Within DFT (r2SCAN), the Mn–S complex (MnGa–SN) in wurtzite GaN (charge +1, Cs symmetry, local vibrational mode: the 2nd highest of 3, in a phonon gap) (remark: its lab check passed, but had no case like this) is found to have a harmonic wavenumber of 399 cm-1 and a harmonic vibrational wavenumber after ³²S → ³⁴S isotopic substitution at the S atom of the defect of 390 cm-1.
Within ωB97M-V/SMD//B3LYP-D4, the aqueous oxidation of the Si-As bond of SiH2(OH)-AsH2 (a cluster model of arsenic-doped silicon) by ClO⁻ (3 extra explicit waters, c(etchant) = 1 mol/L, oxidation in one step) (remark: this method missed its lab check; the change with temperature is unreliable; only the oxidant's O transfer was searched, and its Cl transfer may be much faster) is found to have an activation free energy at 80 °C (largest rise from the reactants or any earlier minimum) of 46.3 kJ/mol and a per-bond log10 TST rate (rate in s⁻¹) for 1 M etchant at T = 80 °C of 6.0.
Within LAK on r2SCAN geometries, an O atom (bonded to 1 In, 2 Ga and 1 Zn; to 1 In and 2 Ga without the defect; 2.65 Å from the defect) at an O vacancy with one H 2.6 Å away (charge -1; as H on metal; the missing O was bonded to 1 In and 2 Ga; the metals nearest to the vacant site are Ga at 1.4 Å, In at 1.9 Å, Ga at 2.1 Å, Zn at 3.1 Å and Ga at 3.4 Å) in a-InGaZnO (In:Ga:Zn = 1:4:1) (remark: such values missed their lab check; a learned potential made the glass; metals trap two of the electrons, and in HSE06 such forms are almost never as stable as charge +1) is found to have a nuclear quadrupole coupling constant C_Q of ¹⁷O of -1.62 MHz.
The Sc–vacancy complex (ScHf–VO) in monoclinic HfO2 (O site surrounded by 4 Hf atoms averaging 2.20 Å away, m_tot(q = -1) = 0 μB, m_tot(q = -2) = 1 μB) was studied in DD-r2SCAN + one-dimensional multiphonon theory with HSE06 coupling (remark: the pair isn't bound at some charges; from an extrapolated curve; such values missed their lab check badly, and real capture can be far faster), where its electron-capture cross section of the -1 charge state at room temperature, direct multiphonon process equals 7.6e-17 cm².
A Zn atom (bonded to 4 O; 3.69 Å from the defect) at an O vacancy (charge 0; the missing O was bonded to 2 Ga and 1 Zn; nearest metals Ga at 1.5 Å, Ga at 1.5 Å, Zn at 2.1 Å, Zn at 3.0 Å and Zn at 3.4 Å) in Ga-Zn-O in the amorphous phase (Ga:Zn at. ratio 1:5) was studied in LAK on r2SCAN geometries (remark: such values missed their lab check; a learned potential made the glass), where its C_Q (e²qQ/h) of ⁶⁷Zn equals 26.7 MHz.
Within r2SCAN on HSE06 geometries, the N–vacancy complex (NGe–VGe) in alpha-Ge (at the measured lattice, charge -2, spin 1/2, about Cs symmetry, nucleus: N with 3 Ge at 1.94 to 1.95 Å, part of the defect, 4.18 Å from the atom with the most spin) (remark: probably depends on the cell's size; sensitive to the k-mesh) is found to have a ¹⁴N quadrupole coupling constant e²qQ/h of -4.57 MHz and a Voronoi atomic spin population ρ of 0.005 electrons.
An In atom (neighbours O at 2.09, 2.10, 2.12, 2.17 and 2.24 Å; nearest metal Zn at 3.07 Å; 3.22 Å from the defect) at an O vacancy with one H 2.8 Å away (charge 0; as H on metal; the missing O was bonded to 2 In, 1 Ga and 1 Zn; the metals nearest to the vacant site are In at 1.2 Å, Zn at 1.9 Å, Ga at 2.5 Å, In at 3.2 Å and Zn at 3.4 Å) in a-InGaZnO (In:Ga:Zn = 1:3:6) was studied in LAK on r2SCAN geometries (remark: a learned potential made the glass; it may ionize in a larger cell; this form is never the stable one in HSE06), where its integrated s spin density within the atom's PAW sphere equals 0.002 electrons, its atomic p spin population (PAW sphere) equals -0.001 electrons and its d-projected spin population within the atomic PAW sphere equals 0.000 electrons.
A Zn atom (bonded to 5 O; to 6 O without the defect; 3.51 Å from the defect) at an O vacancy holding one H (charge -1; as H on metal; the missing O was bonded to 3 Ga; nearest metals Ga at 1.7 Å, Ga at 1.8 Å, Ga at 2.2 Å, Zn at 2.9 Å and Ga at 3.1 Å) in Ga-Zn-O in the amorphous phase (Ga:Zn at. ratio 2:1) was studied in HSE06 on r2SCAN geometries (remark: such values missed their lab check; a learned potential made the glass; metals trap two of the electrons), where its C_Q (e²qQ/h) of ⁶⁷Zn equals 23.0 MHz.